Co5CuPt (I4mm), shear strain of +2.25% between the [110] and [001] directions | PBEsol+DMFT | maximum long-time d-shell magnetic moment in the paramagnetic phase 1.151 μB | maximum instantaneous local moment of a d shell 1.704 μB | QP mass enhancement 2.692
Co2In3 (P-3m1) | PBEsol+DMFT | maximum long-time d-shell magnetic moment in the paramagnetic phase 0.340 μB | maximum instantaneous local moment of a d shell 1.408 μB | QP mass enhancement 1.601
Cu6MnO8 (Fm-3m) | PBEsol+DMFT | maximum long-time d-shell magnetic moment in the paramagnetic phase 2.956 μB | maximum instantaneous local moment of a d shell 3.136 μB
FeS2Zr (Pmma) | PBEsol+DMFT (remark: not the ground state) | maximum long-time d-shell magnetic moment in the paramagnetic phase 2.749 μB | maximum instantaneous local moment of a d shell 2.863 μB